Calculated properties

gas-phase dissociative ionization e⁻ + Ru(C2Me2)(CO)3 → Ru(C2Me2)(CO)2⁺ (rearranged) + CO + 2 e⁻, C2Me2: 2-butyne
functional: PBE0-D3(BJ)//ωB97X-D3(BJ)
remark: not checked against measurements
thermodynamic threshold (T = 0 K): 8.83 eV

the gas-phase ion-pair formation e⁻ + Mo(acac) → Mo⁺ + acac⁻ + e⁻, acac: acetylacetonato
functional: PBE0-D3(BJ)//ωB97X-D3(BJ)
remark: not checked against measurements; a ground state's spin is unsure
thermodynamic threshold (T = 0 K): 7.52 eV

ionizing electron–Ru(CO)₂(PH₃) collision producing Ru(CO)₂ + PH₃⁺ + 2e in the gas phase
functional: B2GP-PLYP-D3(BJ)//ωB97X-D3(BJ)
remark: not checked against measurements
thermodynamic threshold (T = 0 K): 11.26 eV

the gas-phase dissociative electron attachment e⁻ + GeBr2I2 → GeBrI2⁻ + Br
functional: PBE0-D3(BJ)//ωB97X-D3(BJ)
remark: not checked against measurements
thermodynamic threshold (T = 0 K): -0.76 eV

F-loss channel forming GeF⁻ in DEA to gaseous GeF₂
functional: PBE0-D3(BJ)//ωB97X-D3(BJ)
remark: not checked against measurements
thermodynamic threshold (T = 0 K): 4.46 eV

I-loss channel forming CrI₂⁻ in DEA to gaseous CrI₃
functional: B2GP-PLYP-D3(BJ)//ωB97X-D3(BJ)
remark: not checked against measurements; spin-contaminated
thermodynamic threshold (T = 0 K): -1.26 eV

the gas-phase dissociative ionization e⁻ + WO(OH) → WO⁺ + OH + 2 e⁻
functional: r²SCAN-D4//ωB97X-D3(BJ)
remark: not checked against measurements
thermodynamic threshold (T = 0 K): 12.83 eV

H-loss channel forming AlH₂⁻ in DEA to gaseous AlH₃
functional: r²SCAN-D4//ωB97X-D3(BJ)
remark: not checked against measurements
thermodynamic threshold (T = 0 K): 2.48 eV

gas-phase dissociative ionization e⁻ + SeMe(NCO) → Se(NCO)⁺ + CH3 + 2 e⁻
functional: ωB97M-V//ωB97X-D3(BJ)
remark: not checked against measurements
thermodynamic threshold (T = 0 K): 11.62 eV

the gas-phase dissociative ionization e⁻ + ZnEt(NEtMe) → Zn(NEtMe)⁺ + C2H5 + 2 e⁻
functional: ωB97M-V//ωB97X-D3(BJ)
remark: not checked against measurements
thermodynamic threshold (T = 0 K): 10.20 eV

electron-impact dissociative attachment of MoCl₂Br gas forming MoCl₂ and Br⁻
functional: PBE0-D3(BJ)//ωB97X-D3(BJ)
remark: not checked against measurements
thermodynamic threshold (T = 0 K): 0.09 eV

ionizing electron–Mn(OH)₂ collision producing Mn(OH) + OH⁺ + 2e in the gas phase
functional: r²SCAN-D4//ωB97X-D3(BJ)
remark: not checked against measurements
thermodynamic threshold (T = 0 K): 17.26 eV